DFT results

IrO2 (space group Pa-3, cubic) was studied in r2SCAN+rVV10, where its density ρ equals 12.88 g/cm³, its E_hull (compound itself excluded from the hull) equals 63 meV atom⁻¹, its cohesive energy per atom equals 5.36 eV/atom and its electronic DOS g(EF) equals 0.52 per eV per atom. As measured, IrO2 (tetragonal, P42/mnm) has a density of 11.66 g/cm³ and a cohesive energy of 4.6736 eV per atom (0 K).
Within r2SCAN, V2As4O15 (space group P2_1, monoclinic) is found to have a mean atomic volume of 14 Å³ per atom.
Within r2SCAN, the (114) surface of ZrNi2B2 (space group I4/mmm, tetragonal) (treated as non-magnetic) is found to have an E_vac − EF of 4.0 eV.
Within r2SCAN+U (on a learned potential's structures, which DFT didn't relax again where its forces were small, with any size correction from that potential's own relaxations), geikielite (MgTiO3) (space group R-3, rhombohedral) is found to have a copper interstitial migration energy along the most favorable pathway of 1.653 eV.
Within r2SCAN, WAg8Ge7Si8P24 (space group Cm, monoclinic) (remark: the magnetic order is undecided) is found to have a magnetization M of 0.0 μB per atom.
Within r2SCAN, the (110) surface of ZnMn2F6 (space group P4_2/mnm, tetragonal) is found to have an E_ads of H2O (r2SCAN) of -1.08 eV.
NbAsTe (space group Immm, orthorhombic) was studied in r2SCAN, where its E_form equals -0.5 eV/atom.
Within r2SCAN, the (20-21) surface of SrZnOS (space group P6_3mc, hexagonal) (remark: may be polar) is found to have a surface energy per unit area of 0.7 J/m².
Within r2SCAN+rVV10, tetragonal CuCr2O4 (space group I4_1/amd, tetragonal) is found to have a magnetization M of 0.0 μB per atom. In experiments on it, the saturation moment per atom is 0.071 μB (tetragonal spinel (c/a < 1), approximate).
Within r2SCAN+rVV10, the (213) surface of Rh2NbIn (space group I4/mmm, tetragonal) is found to have an E_vac − EF of 4.1 eV.
Within r2SCAN, Y3BiS6 (space group P2_1/m, monoclinic) is found to have a high-frequency dielectric constant ε∞ (r2SCAN) of 7.54.
Within HSE06, La10S19 (space group P42/n) is found to have a calculated minimum direct energy gap of 1.37 eV and a calculated band gap with SOC of 1.37 eV.
Within r2SCAN, Ti2CuN (space group P63/mmc) is found to have a bulk modulus B of 168 GPa.
Within r2SCAN, a Cl interstitial in Hf3AlC2 MAX phase is found to have an E_bind (single Cl interstitial) of 0.28 eV, a ΔV on adding one Cl atom of 13.4 Å3 and a change in total magnetic moment of the cell on adding one Cl atom of 0.00 μ_B.
The (203) surface of ordered PtSe0.25S0.75 (space group P-4m2, tetragonal) was studied in r2SCAN (remark: may be polar), where its surface energy per unit area equals 1.0 J/m².
Within vdW-DF3-opt2, the (0001) surface of Th2C (space group R-3m) is found to have an E_vac − EF of 3.7 eV.